1. NaLiMnTe2 in No. 156: DFT-r2SCAN magnetization M 0.0 Bohr magnetons per atom
2. BiCuOTe in P4/nmm: r2SCAN+rVV10 magnetization M 0.0 Bohr magnetons per atom
3. LiSc2SbO6 in No. 31: DFT-PBEsol magnetization M 0.0 Bohr magnetons per atom
4. HfCo2Zn in No. 225: DFT-r2SCAN magnetization M 0.0 Bohr magnetons per atom
5. NbOTe in No. 129: r2SCAN+rVV10 magnetization M 0.0 Bohr magnetons per atom
6. rock-salt MgS: DFT-r2SCAN magnetization M 0.0 Bohr magnetons per atom
7. K4CaAs2 in No. 115: DFT-r2SCAN magnetization M 0.0 Bohr magnetons per atom
8. Pr3S3I2Cl in No. 147: DFT-PBE (remark: 4f moments left out) magnetization M 0.0 Bohr magnetons per atom
9. K2Mn3Te4 in No. 21: DFT-r2SCAN magnetization M 0.6 Bohr magnetons per atom
10. CdFeO3 in No. 148: DFT-HSE06 magnetization M 0.0 Bohr magnetons per atom
11. RbBa2Br5 in No. 14: HSEsol magnetization M 0.0 Bohr magnetons per atom
12. Fe5Co7Si8 in No. 10: DFT-r2SCAN magnetization M 0.8 Bohr magnetons per atom